Computed values

[r²SCAN+rVV10] LaScNi10 (space group Pmmm), V_{Ni}^× defect (site 1 of 5), 24 atoms per supercell: density of states within about 0.4 eV of the Fermi energy = 0.927 states/eV per atom, electron spin polarization in an energy window around E_F = -52.02 %, total spin moment per cell = 7.245 μB, maximum spin magnetic moment on a single atom = 0.564 μB
[GGA-PBEsol] rocksalt TiN (space group Fm-3m), Ni_{Ti} defect, substituted fraction x = 1/16: density of states within about 0.4 eV of the Fermi energy = 0.453 states/eV per atom, electron spin polarization in an energy window around E_F = -12.09 %, total spin moment per cell = 1.44 μB, maximum spin magnetic moment on a single atom = 1.046 μB
[BEEF-vdW] Sr2GaAl7 (space group P-4m2): density of states within about 0.4 eV of the Fermi energy = 0.262 states/eV per atom
[r²SCAN] FeCo2B4 (space group Immm): density of states within about 0.4 eV of the Fermi energy = 0.350 states/eV per atom, electron spin polarization in an energy window around E_F = 10.78 %, maximum spin magnetic moment on a single atom = 2.100 μB
[DFT-LDA] Ti3NiS6 (space group P-31c), Co_{Ni} defect, substituted fraction x = 1/4: density of states within about 0.4 eV of the Fermi energy = 0.478 states/eV per atom
[BLYP] AgSeO3, freestanding sheet: density of states within about 0.4 eV of the Fermi energy = 0.429 states/eV per atom
[r²SCAN+D3(BJ)-ATM] MgY2Zn3 (space group P-3m1), Sr_{Y} defect (site 3 of 3), substituted fraction x = 1/12: density of states within about 0.4 eV of the Fermi energy = 0.468 states/eV per atom
[optB88-vdW] ZrVB4 (space group P6/mmm), Hf_{Zr} defect, substituted fraction x = 1/4: density of states within about 0.4 eV of the Fermi energy = 0.347 states/eV per atom
[optPBE-vdW] TiPt6Sn (space group P4/mmm), V_{Ti}^× defect, 32 atoms per supercell: density of states within about 0.4 eV of the Fermi energy = 0.538 states/eV per atom
[r²SCAN] W2C (space group P-31m), Br_{C} defect (site 1 of 2), substituted fraction x = 1/9: density of states within about 0.4 eV of the Fermi energy = 0.507 states/eV per atom
[vdW-DF2] ScPt2Si2 (space group P4/nmm): density of states within about 0.4 eV of the Fermi energy = 0.482 states/eV per atom
[HISS] Ti2VAu (space group P4/mmm): density of states within about 0.4 eV of the Fermi energy = 0.745 states/eV per atom